Simulation summary

Calculations on orthorhombic Zr₂CoRh in No. 31 with r²SCAN yield a density of states at the Fermi energy of 0.49 per eV per atom.
With r²SCAN, we obtain for SrCuSn4 in P21/m a density of states at the Fermi energy of 0.43 per eV per atom.
Calculations on MgInSn4 in P21/c with r²SCAN yield a density of states at the Fermi energy of 0.46 per eV per atom.
Calculations on Mg3Rh2P2 in Pbcm with r²SCAN yield a density of states at the Fermi energy of 0.29 per eV per atom.
With r²SCAN+U, we obtain for monoclinic ZnNiAu₂O₆ in No. 15 a density of states at the Fermi energy of 0.40 per eV per atom.
With r²SCAN, we obtain for Sn2Mo15S19 in P63/m a density of states at the Fermi energy of 0.43 per eV per atom.
With r²SCAN, we obtain for hexagonal BaZnIn in No. 194 a density of states at the Fermi energy of 0.25 per eV per atom.
Calculations on orthorhombic BaMg₄Zn in No. 51 with r²SCAN yield a density of states at the Fermi energy of 0.50 per eV per atom.